Computed values

* Ti3Mo2 in I4/mmm: PBEsol+DMFT maximum PM-phase persistent d-shell moment 0.184 Bohr magnetons, highest instantaneous on-site magnetic moment of the d electrons 1.764 Bohr magnetons, quasiparticle mass enhancement 1.168